First-principles data

ordered Sn<sub>0.0625</sub>Ge<sub>0.5625</sub>Si<sub>0.375</sub> (R3m), neutral V<sub>Ge</sub> (site 7 of 9), 48-atom host supercell
functional: HSE
calculated gap between filled and empty levels: 0.000 eV

Ti2Al (P-62m), (10-10) surface, 13.0 Å film
functional: r²SCAN
work function: 3.40 eV